Relaxed structures from a DFT study of interstitial H near the interface of SiO2 on GaN(1-100)

They can include metastable forms and reference structures, such as a clean host or a free molecule. Learned potentials proposed many of the starting structures, and made any amorphous part.

A periodic cell (Ga80H5N80O70Si35, net moment 1 μB), relaxed in r2SCAN:
270
Lattice="12.7344 0 0 0 10.3688 0 -0.7418 0.9081 25.2844" pbc="T T T"
N 10.897 4.733 0.388
Ga 10.91 2.761 0.57
Ga 10.936 7.967 0.63
Ga 1.39 8.072 0.632
N 10.857 9.921 0.632
N 1.474 10.062 0.595
Ga 1.409 2.825 0.67
N 7.715 4.639 0.691
N 1.403 4.777 0.657
N 4.585 4.872 0.667
Ga 7.739 8.046 0.666
Ga 4.601 2.913 0.799
Ga 4.553 8.098 0.814
N 4.63 10.047 0.814
Ga 7.737 2.725 0.922
N 7.705 10.014 0.879
Ga 12.482 5.449 1.448
Ga 12.524 0.266 1.48
Ga 9.343 5.39 1.522
N 12.514 2.215 1.551
Ga 2.966 5.507 1.598
N 9.341 7.337 1.593
N 12.538 7.398 1.581
Ga 9.351 0.239 1.702
Ga 2.994 0.311 1.682
N 9.411 2.182 1.7
N 2.986 2.259 1.667
Ga 6.183 5.455 1.663
N 2.922 7.447 1.673
N 6.17 7.398 1.671
Ga 6.159 0.293 1.82
N 6.122 2.23 1.817
N 12.5 4.801 3.324
Ga 12.508 2.841 3.392
N 2.967 4.825 3.427
N 9.345 4.791 3.389
Ga 9.345 7.989 3.429
Ga 12.521 8.025 3.408
N 12.525 9.989 3.353
Ga 9.371 2.84 3.495
Ga 2.966 2.872 3.488
N 6.157 4.816 3.489
Ga 2.94 8.045 3.494
Ga 6.163 8.02 3.505
N 9.348 9.945 3.498
N 2.967 10.001 3.484
Ga 6.153 2.869 3.592
N 6.151 9.967 3.59
Ga 1.349 0.264 4.347
Ga 1.343 5.442 4.316
Ga 10.938 5.432 4.316
Ga 7.773 0.242 4.431
Ga 10.957 0.238 4.353
Ga 4.542 0.263 4.437
N 1.353 2.218 4.353
N 4.538 2.215 4.434
N 7.779 2.199 4.425
N 10.958 2.192 4.383
Ga 7.774 5.436 4.371
Ga 4.547 5.456 4.383
N 1.348 7.391 4.381
N 4.544 7.4 4.395
N 7.768 7.378 4.39
N 10.942 7.38 4.353
Ga 1.354 2.84 6.191
Ga 7.764 2.836 6.249
Ga 10.928 2.834 6.209
N 1.351 4.793 6.162
N 4.556 4.798 6.214
N 7.761 4.787 6.204
N 10.918 4.787 6.162
Ga 1.357 8.023 6.211
Ga 4.548 8.023 6.232
Ga 7.76 8.016 6.223
Ga 10.931 8.015 6.19
N 1.359 9.977 6.183
N 4.545 9.972 6.248
N 7.756 9.966 6.249
N 10.936 9.967 6.19
Ga 4.549 2.846 6.251
N 2.943 2.194 7.114
N 6.159 2.195 7.138
N 12.508 2.191 7.119
Ga 2.942 5.431 7.097
Ga 6.165 5.426 7.118
Ga 9.348 5.421 7.131
Ga 12.496 5.424 7.1
N 2.946 7.381 7.137
N 6.155 7.375 7.116
N 9.355 7.373 7.133
N 12.507 7.374 7.128
Ga 2.942 10.609 7.128
Ga 6.15 10.61 7.135
Ga 9.356 10.606 7.136
Ga 12.514 10.609 7.117
N 9.35 2.192 7.164
Ga -0.246 2.825 8.945
Ga 2.949 2.829 8.936
N -0.261 4.776 8.934
N 2.943 4.784 8.927
Ga 6.154 8.01 8.947
N -0.227 9.959 8.941
Ga 6.16 2.83 8.969
Ga 9.329 2.826 9.004
N 6.174 4.779 8.951
N 9.335 4.775 8.97
Ga -0.228 8.01 8.961
Ga 2.946 8.009 8.982
Ga 9.353 8.009 8.967
N 2.948 9.955 8.951
N 6.146 9.959 8.953
N 9.341 9.964 8.966
N 1.353 2.161 9.812
N 4.554 2.168 9.831
Ga 1.333 5.427 9.828
Ga 4.56 5.421 9.818
N 7.75 7.349 9.849
N 7.728 2.199 9.941
N 10.922 2.188 9.921
Ga 7.756 5.395 9.916
Ga 10.908 5.4 9.924
N 1.341 7.375 9.909
N 4.566 7.372 9.867
N 10.938 7.354 9.912
Ga 1.362 10.576 9.877
Ga 4.543 10.583 9.866
Ga 7.73 10.61 9.861
Ga 10.937 10.598 9.88
Ga 1.344 2.814 11.599
Ga 4.545 2.804 11.639
N 1.3 4.761 11.622
N 4.571 4.752 11.614
Ga 7.758 8.008 11.644
Ga 4.586 8.017 11.704
Ga 10.949 7.983 11.738
N 1.361 9.94 11.697
N 10.941 9.933 11.691
N 4.535 9.954 11.688
N 7.716 9.957 11.663
Ga 7.697 2.826 11.804
Ga 10.925 2.835 11.759
N 7.768 4.769 11.779
N 10.878 4.781 11.78
Ga 1.322 8.006 11.771
N 2.929 2.205 12.512
Ga 2.941 5.353 12.473
N 2.964 7.283 12.49
N -0.189 2.123 12.61
N 9.323 2.133 12.626
Ga 6.12 5.363 12.629
N 6.206 7.322 12.627
N 9.327 7.397 12.628
Ga 6.125 10.535 12.647
Ga 9.325 10.568 12.567
N 6.077 2.128 12.726
Ga -0.224 5.351 12.696
Ga -0.215 10.525 12.666
Ga 2.946 10.57 12.693
Ga 9.321 5.413 12.817
N -0.229 7.306 12.85
H 2.998 7.547 13.506
H 9.354 2.403 13.612
Si 2.87 2.93 14.128
O 2.848 4.528 14.07
Si 0.013 2.763 14.233
O -0.24 4.343 14.216
O 5.998 4.413 14.173
Si 9.293 8.167 14.231
O 6.119 9.543 14.18
O -0.187 9.592 14.242
O 9.267 9.763 14.172
H 2.931 10.112 14.155
Si 5.741 2.845 14.33
Si 6.428 7.978 14.266
Si 12.223 8.044 14.486
O 9.354 4.965 14.598
O 1.499 2.358 14.773
O 4.235 2.426 14.81
O 7.902 7.62 14.863
O 10.677 7.694 14.905
O 11.668 1.917 15.086
O 5.415 7.091 15.157
Si 3.89 7.534 15.444
O 6.615 2.141 15.46
O 0.266 7.402 15.762
O 3.991 8.997 16.135
Si 9.298 4.671 16.185
O 3.182 6.384 16.311
Si 11.37 2.291 16.627
O 10.364 3.526 16.607
O 7.857 4.079 16.629
Si 7.252 2.612 16.862
O 8.306 1.425 17.061
O 9.573 5.877 17.23
O 0.023 2.736 17.321
Si 0.154 7.595 17.39
O 10.802 1.016 17.453
O 0.512 9.157 17.633
Si 3.982 9.263 17.72
Si 2.859 6.467 17.897
O 2.851 10.389 17.984
O 1.259 6.612 18.069
O 11.48 7.305 18.114
Si 9.361 1.078 18.198
O 6.313 2.679 18.163
O 3.627 7.814 18.39
O 5.381 9.711 18.373
O 3.468 5.166 18.608
Si 10.11 6.573 18.581
Si 1.421 10.007 18.654
Si 0.391 2.51 18.878
O 8.947 10.089 18.898
O 8.949 7.573 19.097
O 0.676 0.953 19.165
O 1.669 3.39 19.194
O 9.392 2.285 19.283
O 4.179 2.74 19.52
Si 3.103 3.925 19.585
Si 5.766 2.488 19.664
O 11.914 3.006 19.806
O 10.412 5.65 19.906
Si 8.585 8.905 19.917
O 1.778 9.05 19.881
Si 5.685 9.831 19.975
O 6.034 1.013 20.259
O 7.007 8.952 20.32
Si 10.537 2.446 20.424
O 6.444 3.491 20.737
O 4.34 9.403 20.798
O 10.835 0.959 20.964
O 3.114 7.087 20.971
Si 2.884 8.678 20.985
O 3.086 4.47 21.099
O 8.121 5.467 21.143
O 9.513 9.057 21.242
Si 9.717 5.151 21.295
O 5.381 5.823 21.265
O 9.983 3.554 21.455
Si 6.669 4.864 21.545
Si 3.792 5.803 21.639
O -0.637 9.023 21.773
Si 10.752 9.945 21.802
O 2.086 9.068 22.315
O 10.33 5.811 22.678
Si 0.577 9.283 22.847
O 0.336 10.883 23.123
O 6.708 4.722 23.164
O 3.436 5.791 23.221
O 10.563 10.453 23.317
O 2.644 0.94 23.83
O 8.228 11.071 23.801
O 8.263 6.654 23.942
O 5.439 11.111 23.867
Si 9.87 6.506 24.079
O 5.621 6.853 24.131
O 0.472 8.425 24.204
Si 9.759 1.067 24.273
Si 1.11 1.319 24.257
O 10.105 2.632 24.34
Si 6.897 5.895 24.252
O 10.431 7.966 24.345
O 0.787 2.88 24.352
Si 4.039 6.661 24.419
H 7.028 8.77 24.441
Si 6.876 1.202 24.521
Si 4.046 1.343 24.489
O 4.099 2.938 24.537
O 3.475 8.14 24.539
O 6.975 2.775 24.639
H 0.699 6.031 24.978

A periodic cell (Ga80H5N80O70Si35, charge +1), relaxed in r2SCAN:
270
Lattice="12.7344 0 0 0 10.3688 0 -0.7418 0.9081 25.2844" pbc="T T T"
N 10.891 4.725 0.401
Ga 10.902 2.75 0.582
N 4.57 4.866 0.627
Ga 10.925 7.957 0.645
Ga 1.382 8.056 0.62
N 10.845 9.911 0.637
N 1.463 10.043 0.587
Ga 1.4 2.807 0.669
N 7.708 4.63 0.691
N 1.391 4.76 0.656
Ga 7.732 8.037 0.674
Ga 4.588 2.9 0.787
Ga 4.545 8.091 0.813
N 4.619 10.039 0.812
Ga 7.728 2.715 0.928
N 7.694 10.007 0.881
Ga 12.515 0.251 1.485
Ga 9.334 5.379 1.536
Ga 12.477 5.435 1.461
N 12.508 2.2 1.555
Ga 2.958 5.49 1.591
N 9.332 7.326 1.605
N 12.536 7.386 1.581
Ga 9.339 0.227 1.712
Ga 2.983 0.299 1.683
N 2.978 2.248 1.666
N 9.4 2.171 1.706
Ga 6.168 5.442 1.654
N 2.915 7.432 1.664
N 6.159 7.386 1.67
Ga 6.146 0.284 1.823
N 6.108 2.222 1.813
N 12.493 4.787 3.333
Ga 12.502 2.826 3.399
N 2.962 4.812 3.423
N 9.337 4.777 3.4
Ga 9.337 7.976 3.444
Ga 12.517 8.011 3.414
N 12.518 9.974 3.358
Ga 9.362 2.826 3.504
Ga 2.959 2.858 3.489
N 6.145 4.805 3.483
Ga 2.933 8.029 3.492
Ga 6.154 8.006 3.509
N 9.339 9.932 3.506
N 2.959 9.985 3.483
Ga 6.142 2.856 3.593
N 6.142 9.954 3.591
Ga 1.34 5.427 4.322
Ga 10.931 5.418 4.327
Ga 1.343 0.249 4.352
Ga 4.534 0.247 4.441
Ga 7.761 0.228 4.439
Ga 10.95 0.223 4.361
N 1.348 2.203 4.358
N 4.53 2.2 4.439
N 7.767 2.186 4.43
N 10.951 2.178 4.39
Ga 4.539 5.442 4.386
Ga 7.761 5.421 4.377
N 1.344 7.377 4.388
N 4.535 7.386 4.402
N 7.756 7.365 4.402
N 10.938 7.366 4.364
Ga 1.349 2.825 6.197
Ga 10.922 2.819 6.216
N 1.348 4.779 6.17
N 4.55 4.783 6.22
N 7.751 4.773 6.214
N 10.913 4.773 6.175
Ga 1.355 8.007 6.22
Ga 4.541 8.007 6.241
Ga 7.749 8.001 6.237
Ga 10.926 7.999 6.203
N 1.355 9.962 6.191
N 10.929 9.952 6.199
Ga 4.543 2.831 6.256
Ga 7.755 2.821 6.255
N 4.538 9.957 6.255
N 7.747 9.951 6.259
N 2.938 2.179 7.124
N 6.151 2.18 7.15
N 12.503 2.176 7.128
Ga 2.939 5.416 7.108
Ga 6.156 5.411 7.131
Ga 9.34 5.406 7.139
Ga 12.494 5.409 7.11
N 6.144 7.361 7.141
N 9.345 7.358 7.149
N 12.506 7.359 7.144
Ga 2.938 10.594 7.135
Ga 6.141 10.593 7.146
Ga 9.347 10.59 7.143
Ga 12.51 10.593 7.122
N 9.342 2.177 7.171
N 2.943 7.367 7.157
Ga 2.946 2.814 8.943
N 2.942 4.77 8.942
Ga -0.248 2.812 8.951
Ga 6.154 2.814 8.978
Ga 9.324 2.81 9.01
N -0.258 4.763 8.95
N 6.165 4.765 8.971
N 9.329 4.761 8.985
Ga -0.226 7.995 8.975
Ga 2.946 7.996 9
Ga 6.141 7.994 8.972
Ga 9.343 7.993 8.981
N -0.23 9.944 8.95
N 2.947 9.942 8.965
N 6.138 9.943 8.97
N 9.333 9.948 8.977
N 1.35 2.15 9.826
N 4.549 2.153 9.848
Ga 1.336 5.411 9.845
Ga 4.552 5.406 9.841
N 10.918 2.175 9.928
Ga 7.75 5.378 9.93
Ga 10.907 5.386 9.929
N 7.738 7.333 9.88
N 10.935 7.34 9.924
N 1.345 7.359 9.94
N 4.554 7.359 9.92
Ga 1.358 10.564 9.879
Ga 4.539 10.566 9.883
Ga 7.724 10.593 9.872
Ga 10.931 10.585 9.881
N 7.723 2.182 9.953
Ga 1.346 2.809 11.609
Ga 4.538 2.793 11.648
N 4.56 4.745 11.645
N 1.312 4.759 11.65
Ga 7.748 7.99 11.672
Ga 10.945 7.974 11.741
N 1.357 9.923 11.701
N 4.534 9.936 11.716
N 7.709 9.938 11.681
N 10.937 9.922 11.696
Ga 7.697 2.81 11.809
Ga 10.922 2.823 11.761
N 7.766 4.754 11.803
N 10.883 4.77 11.792
Ga 1.327 7.992 11.792
Ga 4.577 8.001 11.759
N 2.927 2.182 12.524
Ga 2.941 5.339 12.533
N -0.191 2.118 12.62
N 9.322 2.119 12.634
N 2.963 7.282 12.609
N 9.328 7.384 12.648
Ga 9.323 10.555 12.574
N 6.073 2.118 12.737
Ga -0.224 5.34 12.709
Ga 6.118 5.331 12.653
N 6.192 7.293 12.704
Ga -0.218 10.522 12.656
Ga 6.126 10.524 12.662
Ga 2.935 10.555 12.694
Ga 9.33 5.399 12.822
N -0.227 7.3 12.871
H 9.354 2.388 13.62
H 2.914 7.564 13.587
Si 2.871 2.883 14.143
O 2.857 4.479 14.11
H 2.881 10.076 14.149
Si 0.019 2.752 14.24
O -0.21 4.336 14.236
O 5.972 4.396 14.211
Si 9.309 8.159 14.243
O 6.156 9.532 14.208
O -0.195 9.608 14.245
O 9.275 9.753 14.184
Si 5.735 2.82 14.339
Si 6.466 7.975 14.305
Si 12.219 8.062 14.482
O 9.411 4.959 14.609
O 1.497 2.318 14.788
O 4.237 2.373 14.831
O 7.931 7.607 14.903
O 10.689 7.689 14.928
O 11.672 1.928 15.113
O 5.498 7.113 15.322
O 6.627 2.112 15.456
O 0.267 7.478 15.794
O 4.113 9.188 15.987
O 3.046 6.471 16.067
Si 4.217 7.578 16.095
Si 9.342 4.671 16.191
O 7.898 4.06 16.598
Si 11.412 2.308 16.655
O 10.431 3.565 16.667
Si 7.299 2.596 16.832
O 8.361 1.415 17.03
O 9.557 5.883 17.245
O 0.086 2.707 17.351
Si 0.081 7.684 17.399
O 10.851 1.041 17.496
Si 3.94 9.541 17.567
Si 2.766 6.413 17.697
O 0.37 9.242 17.722
O 2.686 10.517 17.655
O 3.883 7.754 17.853
O 6.364 2.667 18.138
O 1.27 6.76 18.072
O 11.455 7.304 18.137
Si 9.391 1.079 18.195
O 3.421 5.152 18.401
O 5.211 9.904 18.434
Si 10.086 6.561 18.604
Si 1.407 10.096 18.591
Si 0.401 2.542 18.925
O 8.991 10.065 18.853
O 8.921 7.555 19.119
O 1.652 3.467 19.245
O 0.76 1.002 19.281
O 9.369 2.277 19.292
O 4.192 2.768 19.398
Si 3.129 3.96 19.503
Si 5.787 2.551 19.628
O 2.145 9.105 19.61
O 11.891 3.016 19.807
O 10.433 5.651 19.921
Si 8.58 8.918 19.892
Si 5.679 9.934 20.023
O 6.982 9.006 20.217
O 6.056 1.103 20.293
Si 10.516 2.447 20.432
O 6.414 3.596 20.675
O 3.229 7.151 20.8
Si 2.964 8.73 20.945
O 4.412 9.478 20.924
O 10.826 0.959 20.955
O 3.225 4.564 20.977
O 8.162 5.495 21.157
O 5.473 5.952 21.247
O 9.459 9.085 21.242
Si 9.749 5.157 21.321
O 9.978 3.554 21.466
Si 6.703 4.923 21.541
Si 3.881 5.899 21.569
O 12.053 9.021 21.748
Si 10.715 9.953 21.804
O 1.996 9.057 22.151
O 10.366 5.808 22.698
Si 0.537 9.281 22.817
O 6.696 4.724 23.148
O 3.444 5.889 23.123
O 0.327 10.878 23.1
O 10.549 10.456 23.317
O 2.635 0.895 23.817
O 8.216 11.072 23.802
O 8.271 6.627 23.934
O 5.429 11.102 23.865
Si 9.878 6.496 24.099
O 5.626 6.849 24.126
O 0.501 8.424 24.172
Si 9.744 1.064 24.285
Si 1.103 1.297 24.252
O 10.094 2.627 24.346
O 0.793 2.861 24.348
Si 6.897 5.885 24.257
Si 4.038 6.679 24.392
O 10.429 7.962 24.354
H 7.041 8.756 24.449
Si 6.862 1.199 24.526
Si 4.03 1.323 24.485
O 4.062 2.921 24.522
O 3.482 8.163 24.513
O 6.952 2.774 24.638
H 0.681 6.014 24.977

A periodic cell (Ga80H5N80O70Si35, charge -1), relaxed in r2SCAN:
270
Lattice="12.7344 0 0 0 10.3688 0 -0.7418 0.9081 25.2844" pbc="T T T"
N 10.9 4.738 0.381
Ga 10.914 2.765 0.566
Ga 10.94 7.971 0.622
Ga 1.393 8.079 0.633
N 10.861 9.926 0.626
N 1.48 10.069 0.589
Ga 1.413 2.831 0.666
N 7.717 4.645 0.688
N 1.407 4.783 0.651
N 4.59 4.879 0.671
Ga 7.741 8.051 0.658
Ga 4.605 2.92 0.798
Ga 4.557 8.104 0.813
N 4.634 10.054 0.806
Ga 7.741 2.731 0.919
N 7.709 10.02 0.871
Ga 12.487 5.454 1.446
Ga 12.528 0.272 1.477
N 12.518 2.22 1.544
Ga 9.347 5.395 1.52
Ga 2.969 5.513 1.6
N 9.344 7.342 1.578
N 12.54 7.403 1.573
Ga 9.355 0.245 1.697
Ga 2.998 0.318 1.68
N 9.415 2.187 1.692
N 2.99 2.265 1.66
Ga 6.188 5.461 1.666
N 6.174 7.404 1.662
N 2.925 7.454 1.668
Ga 6.163 0.298 1.816
N 6.127 2.235 1.812
N 12.503 4.805 3.315
N 12.528 9.993 3.343
Ga 12.511 2.846 3.39
N 2.968 4.829 3.421
N 9.349 4.795 3.38
Ga 9.349 7.994 3.418
Ga 12.523 8.029 3.402
Ga 9.375 2.845 3.491
Ga 2.968 2.876 3.486
N 6.159 4.82 3.485
Ga 2.942 8.049 3.493
Ga 6.166 8.024 3.501
N 9.352 9.95 3.487
N 2.969 10.005 3.476
Ga 6.156 2.873 3.591
N 6.154 9.971 3.581
Ga 10.961 0.242 4.348
Ga 1.351 0.267 4.346
N 1.355 2.221 4.344
Ga 1.345 5.445 4.318
Ga 10.942 5.436 4.313
N 10.944 7.383 4.335
Ga 7.777 0.247 4.425
Ga 4.544 0.266 4.434
N 4.54 2.218 4.425
N 7.783 2.203 4.414
N 10.962 2.196 4.373
Ga 7.778 5.44 4.369
Ga 4.548 5.46 4.384
N 1.348 7.395 4.37
N 4.546 7.403 4.381
N 7.774 7.382 4.37
N 10.921 4.787 6.15
Ga 1.355 2.841 6.191
Ga 4.548 2.848 6.249
Ga 7.768 2.838 6.245
Ga 10.932 2.836 6.206
N 1.351 4.794 6.154
N 4.555 4.798 6.205
N 7.765 4.788 6.193
Ga 1.356 8.022 6.208
Ga 4.547 8.022 6.228
Ga 7.767 8.018 6.209
Ga 10.933 8.017 6.177
N 1.358 9.978 6.172
N 4.544 9.973 6.237
N 7.762 9.969 6.233
N 10.94 9.97 6.176
N 2.943 2.192 7.103
N 6.162 2.197 7.121
N 12.509 2.191 7.111
Ga 2.942 5.432 7.102
Ga 6.167 5.428 7.114
Ga 9.352 5.422 7.126
Ga 12.498 5.425 7.103
N 2.944 7.38 7.116
N 6.166 7.375 7.08
N 9.36 7.373 7.112
N 12.501 7.374 7.108
Ga 2.939 10.606 7.128
Ga 6.152 10.612 7.124
Ga 9.36 10.607 7.128
Ga 12.516 10.609 7.118
N 9.354 2.192 7.151
Ga -0.241 2.823 8.947
Ga 2.947 2.827 8.936
N -0.26 4.771 8.927
N 2.939 4.78 8.921
N 6.174 4.776 8.935
Ga 6.162 8.009 8.918
N 2.941 9.946 8.938
N -0.232 9.958 8.933
N 6.151 9.96 8.93
N 9.346 9.962 8.949
Ga 6.158 2.83 8.961
Ga 9.333 2.824 9
N 9.34 4.771 8.956
Ga -0.234 8.007 8.954
Ga 2.941 7.992 8.985
Ga 9.361 8.006 8.953
N 1.353 2.148 9.803
N 4.555 2.16 9.811
Ga 1.335 5.437 9.843
Ga 4.557 5.429 9.822
N 7.761 7.343 9.808
N 4.589 7.371 9.796
Ga 4.54 10.573 9.85
Ga 7.732 10.61 9.842
N 7.73 2.196 9.923
N 10.922 2.183 9.914
Ga 7.757 5.391 9.903
Ga 10.911 5.395 9.923
N 10.933 7.349 9.904
N 1.316 7.377 9.873
Ga 1.362 10.559 9.885
Ga 10.936 10.592 9.882
Ga 1.347 2.811 11.594
Ga 4.542 2.799 11.625
N 1.29 4.743 11.619
N 4.581 4.728 11.599
Ga 7.757 8.004 11.603
N 7.72 9.954 11.633
Ga 4.531 7.989 11.679
Ga 10.953 7.969 11.741
N 1.359 9.926 11.701
N 4.531 9.949 11.655
N 10.935 9.922 11.688
Ga 7.694 2.82 11.793
Ga 10.928 2.826 11.759
N 7.771 4.759 11.76
N 10.874 4.771 11.776
Ga 1.391 7.974 11.802
N 2.988 7.25 12.365
N 2.931 2.196 12.493
Ga 2.949 5.417 12.475
N 6.216 7.32 12.535
N -0.191 2.103 12.606
N 9.32 2.12 12.617
Ga 6.109 5.365 12.603
N 9.311 7.385 12.612
Ga 6.115 10.524 12.607
Ga 9.316 10.552 12.562
N 6.082 2.116 12.711
Ga -0.216 5.344 12.692
Ga -0.212 10.499 12.666
Ga 2.955 10.55 12.685
Ga 9.313 5.405 12.803
N -0.248 7.293 12.856
H 9.346 2.393 13.602
O 2.842 4.523 14.048
Si 2.874 2.932 14.1
O 6.1 9.539 14.136
Si 0.018 2.751 14.222
O -0.26 4.326 14.211
O 6.045 4.404 14.152
Si 6.343 7.961 14.175
Si 9.226 8.14 14.218
O 9.204 9.739 14.164
H 2.967 10.19 14.169
Si 5.751 2.844 14.31
O -0.238 9.576 14.252
H 2.686 7.89 14.515
Si 12.178 8.023 14.485
O 9.337 4.959 14.598
O 1.506 2.355 14.76
O 4.244 2.437 14.79
O 7.81 7.589 14.82
O 5.193 7.088 14.884
O 10.619 7.683 14.902
O 11.68 1.907 15.093
Si 3.75 7.572 15.428
O 6.613 2.146 15.462
O 0.203 7.38 15.779
Si 9.293 4.669 16.181
O 4.126 8.96 16.2
O 3.255 6.369 16.383
Si 11.374 2.295 16.623
O 10.36 3.524 16.605
O 7.858 4.076 16.657
Si 7.246 2.607 16.863
O 8.304 1.42 17.066
O 9.58 5.876 17.23
O 0.02 2.753 17.328
Si 0.159 7.583 17.399
O 10.806 1.023 17.46
O 0.539 9.143 17.64
Si 4.029 9.242 17.759
Si 2.884 6.47 17.936
O 2.886 10.37 17.996
O 1.274 6.611 18.081
O 11.489 7.307 18.148
Si 9.363 1.079 18.198
O 6.312 2.652 18.176
O 5.411 9.707 18.436
O 3.629 7.821 18.465
Si 10.112 6.573 18.581
O 3.477 5.174 18.678
Si 1.449 10.001 18.652
Si 0.397 2.507 18.876
O 8.951 10.092 18.91
O 0.693 0.95 19.143
O 8.948 7.572 19.102
O 1.671 3.387 19.212
O 9.394 2.284 19.287
O 4.179 2.728 19.544
Si 3.104 3.915 19.617
Si 5.767 2.477 19.678
O 11.923 2.996 19.815
O 10.405 5.643 19.906
Si 8.597 8.905 19.927
O 1.786 9.074 19.91
Si 5.701 9.829 20.031
O 6.037 1.016 20.311
Si 10.541 2.444 20.424
O 7.03 8.957 20.372
O 6.446 3.497 20.738
O 4.359 9.384 20.852
O 10.839 0.957 20.967
O 3.093 7.074 20.998
Si 2.892 8.671 21.001
O 3.084 4.444 21.139
O 8.117 5.469 21.148
O 9.536 9.046 21.245
Si 9.714 5.147 21.294
O 5.371 5.822 21.273
O 9.983 3.551 21.456
Si 6.664 4.867 21.547
Si 3.782 5.792 21.655
O -0.623 9.024 21.776
Si 10.766 9.944 21.805
O 2.098 9.066 22.335
O 10.329 5.809 22.676
Si 0.587 9.286 22.851
O 0.344 10.886 23.121
O 6.706 4.726 23.166
O 3.436 5.785 23.238
O 10.572 10.455 23.318
O 2.65 0.954 23.823
O 8.234 11.078 23.793
O 8.264 6.657 23.936
O 5.444 11.121 23.86
Si 9.871 6.508 24.076
O 5.623 6.86 24.128
O 0.47 8.429 24.207
Si 9.765 1.072 24.269
Si 1.115 1.326 24.254
O 10.111 2.637 24.333
O 0.789 2.887 24.345
Si 6.898 5.9 24.252
O 10.431 7.969 24.334
Si 4.043 6.666 24.425
H 7.028 8.781 24.431
Si 6.882 1.209 24.516
Si 4.051 1.352 24.485
O 4.107 2.948 24.534
O 3.48 8.146 24.538
O 6.985 2.781 24.634
H 0.705 6.04 24.973
